Calculated properties

Crystal & Space group & System & expt. & Functional & Remark & Result \\
\hline
InTe & C2/m, No. 12 & - & - & PET-OMAD-S+D3(BJ) (machine-learned potential) & doubtful: it relaxed to a cell whose proportions differ from the given one's by over 8% & shear modulus (Hill average) 22.72 GPa; Young's modulus (Hill average) 59.65 GPa; Poisson's ratio (Hill average) 0.313 \\
Nb4CN3 & Pm-3m & - & - & DFT (PBEsol) & - & shear modulus (Hill average) 179.8 GPa; Young's modulus (Hill average) 456.9 GPa; elastic constant C11 749.3 GPa; elastic constant C12 123.9 GPa; elastic constant C44 121.9 GPa; Poisson's ratio (Hill average) 0.271 \\
cinnabar CdTe & - & fixed HgTe cell & unstrained CdTe (F-43m): shear modulus 14.2 GPa; unstrained CdTe (phase not stated): Debye temperature 158 K (bulk value); unstrained CdTe (zincblende, F-43m): Young's modulus 37 GPa, transverse speed of sound 1.7 km/s (300 K) & BLYP+D3(BJ) & - & shear modulus (Hill average) 23.06 GPa; Young's modulus (Hill average) 57.58 GPa; elastic constant C33 74.45 GPa; elastic constant C44 26.47 GPa; transverse speed of sound in a polycrystal 1.823 km/s; elastic Debye temperature 196.7 K \\
Cd$_2$HgSSe$_2$ & I$\bar{4}$m2, No. 119 & - & - & DFT (PBE) & - & shear modulus (Hill average) 15.17 GPa; Young's modulus (Hill average) 41.05 GPa; elastic constant C11 71.96 GPa; elastic constant C12 27.60 GPa; elastic constant C13 40.75 GPa; elastic constant C33 57.23 GPa \\
PtZnAl$_2$ & P$\bar{3}$m1, No. 164 & - & - & PET-OMAD-S (machine-learned potential) & - & shear modulus (Hill average) 17.38 GPa; Young's modulus (Hill average) 48.41 GPa; elastic constant C11 74.33 GPa; elastic constant C12 61.67 GPa; elastic constant C13 61.38 GPa; elastic constant C33 230.4 GPa \\
ordered Mg$_{0.5}$Zn$_{0.5}$Se & R3m, No. 160 & - & - & MACE-MPA-0 (machine-learned potential) & - & shear modulus (Hill average) 20.79 GPa; Young's modulus (Hill average) 54.88 GPa; elastic constant C11 84.88 GPa; elastic constant C12 37.37 GPa; elastic constant C13 30.26 GPa; elastic constant C33 92.23 GPa \\
Co$_6$PtPd & P4/mmm, No. 123 & - & - & SevenNet-0 (machine-learned potential) & - & shear modulus (Hill average) 48.36 GPa; Young's modulus (Hill average) 131.5 GPa; elastic constant C11 200.0 GPa; elastic constant C12 135.9 GPa; elastic constant C13 135.6 GPa; elastic constant C33 196.2 GPa \\
ordered Sc$_{0.5}$In$_{0.5}$N & P4/mmm, No. 123 & - & - & DFT (PBE) & - & shear modulus (Hill average) 111.5 GPa; Young's modulus (Hill average) 276.5 GPa; elastic constant C11 354.4 GPa; elastic constant C12 67.25 GPa; elastic constant C13 120.1 GPa \\
Ti$_2$W$_2$NiCu$_3$ & I4mm, No. 107 & - & - & EAM (force field) & doubtful: it relaxed to a cell whose proportions differ from the given one's by over 8% & shear modulus (Hill average) 65.53 GPa; Young's modulus (Hill average) 173.2 GPa; elastic constant C11 285.6 GPa; elastic constant C12 81.08 GPa; elastic constant C13 135.2 GPa; elastic constant C33 188.0 GPa \\
ZnTiBr$_6$ & R$\bar{3}$, No. 148 & - & - & PET-MAD-S 1.6 (machine-learned potential) & - & shear modulus (Hill average) 15.10 GPa; Young's modulus (Hill average) 38.33 GPa; elastic constant C11 43.91 GPa; elastic constant C12 13.18 GPa; elastic constant C13 18.20 GPa; elastic constant C33 69.97 GPa \\
In$_2$GaPAs$_2$ & Cm, No. 8 & - & - & MACE-MPA-0 (machine-learned potential) & - & shear modulus (Hill average) 26.01 GPa; Young's modulus (Hill average) 68.23 GPa; Poisson's ratio (Hill average) 0.311; Vickers hardness (empirical estimate) 3.928 GPa; longitudinal speed of sound in a polycrystal 4.363 km/s; transverse speed of sound in a polycrystal 2.283 km/s \\
NaLi5Sb2 & P3m1 & - & - & r2SCAN meta-GGA & - & shear modulus (Hill average) 21.54 GPa; Young's modulus (Hill average) 51.27 GPa; elastic constant C11 67.54 GPa; elastic constant C12 14.00 GPa; elastic constant C13 6.86 GPa \\
GaAlP2 & R3m & - & - & GFN1-xTB (tight binding) & - & shear modulus (Hill average) 30.87 GPa; Young's modulus (Hill average) 78.79 GPa; elastic constant C11 92.53 GPa; elastic constant C12 33.65 GPa; elastic constant C13 35.35 GPa; elastic constant C33 145.6 GPa \\
HfWGeSiO8 & P-1 & - & - & PET-MAD-S 1.6 (machine-learned potential) & - & shear modulus (Hill average) 151.7 GPa; Young's modulus (Hill average) 381.6 GPa; Poisson's ratio (Hill average) 0.258; longitudinal speed of sound in a polycrystal 7.586 km/s; transverse speed of sound in a polycrystal 4.332 km/s; elastic Debye temperature 662.6 K \\
Rb2Cs2PBr & R-3m & on the lattice of Rb2Cs2PCl & - & DFT (PBE) & - & shear modulus (Hill average) 4.24 GPa; Young's modulus (Hill average) 11.15 GPa; elastic constant C11 18.54 GPa; elastic constant C12 9.09 GPa; elastic constant C13 7.14 GPa; elastic constant C33 11.04 GPa \\
MnCoB & Pnma & - & - & PET-OMat-S (machine-learned potential) & not the ground state & shear modulus (Hill average) 153.6 GPa; Young's modulus (Hill average) 370.6 GPa; Poisson's ratio (Hill average) 0.206; longitudinal speed of sound in a polycrystal 7.390 km/s; transverse speed of sound in a polycrystal 4.497 km/s; elastic Debye temperature 708.8 K \\